First-principles data

Al2Ga3N5 (R3m) / DFT (PBEsol) / electron effective mass m* 0.22 m0